intermetallic La3Cu2In9 (Immm, no. 71) | DFT-r2SCAN (remark: metallic, and in good metals electrons carry most of the heat) | bulk over shear modulus 1.96 | longitudinal sound speed 3.73 km/s | transverse sound speed 2.05 km/s | mean sound speed 2.29 km/s | Debye temperature 234 K | minimum lattice thermal conductivity 0.51 W/(m K)